Calculated properties

Compound	Symmetry	System	Functional	Calculated E_gap [eV]
L12 Ni₃Ge	-	at 8 gigapascals	PBEsol	0.00
CrNbS₄ (chromium niobium sulfide)	No. 65	-0.75% (001) biaxial strain	LDA	0.00
Ti₂W₃CN₄	No. 156	-	MS2	0.00
HSnPO₃	-	freestanding sheet, +2.25% in-plane uniaxial strain perpendicular to the shortest lattice vector	HSE06@PBE	5.27
InLi₃O₂ (indium lithium oxide)	No. 166	at 7.5 gigapascals	PBE	0.60
ordered Hf₀.₂₅Ti₀.₇₅O₂	No. 12	-	PBE	1.94
CdZnTe2	P-4m2	+0.8% uniaxial strain along [001]	HSE06@PBE	1.43
Ti3SnSe8	-	sheet, +1% biaxial strain in its plane	PBE	0.00